Calculated properties

formula, space group, case, method, remark, bulk modulus K [GPa]
Na2MgSnS4, "I-42m, tetragonal", -, DFT-PBEsol, -, 32
Au2AgPd2Zn2, "C2/m, monoclinic", -, DFT-r2SCAN, -, 136
Pd3Zn, "Cmmm, orthorhombic", at the lattice parameters of Pd3Au, CHGNet 0.3.0 (machine-learned potential), -, 108
ordered Mg0.25Zn0.75S0.5Se0.5, "R3m, rhombohedral", -, DFT-PBEsol, -, 66
Al7PAs4Sb2, "R3m, rhombohedral", -, PET-MAD-S 1.6 (machine-learned potential), -, 63
ZrAgGe, "I4/mmm, tetragonal", -, PET-OMat-S (machine-learned potential), -, 108
Sc2Ti2O7, Fd-3m, -, CHGNet 0.3.0 (machine-learned potential), -, 179
Ti5In3, Cmmm, -, DFT-PBEsol, -, 110
ZnPbHg4S2Se4, "Cm, monoclinic", -, PET-OMat-S (machine-learned potential), -, 42
Al5N2P2Sb, I-4m2, -, PET-OMat-S (machine-learned potential), -, 96
Ca2LiGa3Al4, "P-4m2, tetragonal", -, DFT-r2SCAN, -, 58
TaCo2, "I4/mmm, tetragonal", -, PET-OMat-S (machine-learned potential), doubtful: the cell is unstable against strain in DFT, 205
Mg2RhAl, "P6_3/mmc, hexagonal", -, HISS, -, 90
MnZnF4, "C2/c, monoclinic", -, DFT-r2SCAN, -, 75
B2 VRu, "Pm-3m, cubic", starting from the P4/mmm structure, PET-OMat-S (machine-learned potential), -, 227
CsBH2F2, "P-4m2, tetragonal", "67% unlike-species pairs, Pmm2 ordering", DFT-PBEsol, -, 13
Ga3Al2N4P, "Cm, monoclinic", -, SevenNet-0 (machine-learned potential), -, 128
L10 NiPd, "P4/mmm, tetragonal", -, DFT-PBEsol, -, 209
Ni3Au2AgIn2, "Amm2, orthorhombic", -, PET-OMat-S (machine-learned potential), -, 128
FeCoPtNi5, "Pmm2, orthorhombic", -, PET-OMat-S (machine-learned potential), -, 192
BePbPSb, Cc, -, DFT-PBEsol, -, 57
RbRhS2, "R-3m, rhombohedral", -, DFT-r2SCAN, -, 71
Pb2LaNbO6, C2/m, -, SevenNet-l3i5+D3(BJ) (machine-learned potential), -, 101
In2SnI4, "C2/m, monoclinic", -, PET-OMat-S (machine-learned potential), -, 9
ZnSiPBi, "Cc, monoclinic", -, MACE-MPA-0 (machine-learned potential), -, 60
Fe5In, "Cmmm, orthorhombic", -, MACE-MPA-0 (machine-learned potential), -, 151
L12 TaRh3, "Pm-3m, cubic", -, DFT-r2SCAN, -, 287
Co3Cu5, "P4mm, tetragonal", -, SevenNet-l3i5 (machine-learned potential), -, 187
MgMnPd6, "I4mm, tetragonal", -, PET-OMat-S (machine-learned potential), -, 130
TaCoGe, "P4_222, tetragonal", -, MACE-MPA-0 (machine-learned potential), -, 158
Ba3Ga2Ge2, "Immm, orthorhombic", at the lattice parameters of Ba3Al2Ge2, DFT-r2SCAN, -, 32
Co4Mn3Fe, "Im-3m, cubic", -, DFT-r2SCAN, -, 207